DFT results

Within r2SCAN meta-GGA, K3CaV2O8 (space group C2/m, monoclinic) is found to have a net magnetic moment μ of 0.00 μB/atom. La2Pd4InSn (space group P-3m1, trigonal) was studied in r2SCAN meta-GGA, where its wavelength of the dip in R(λ) equals 550 nm and its reflectivity at the bottom of the spectral dip equals 31 %.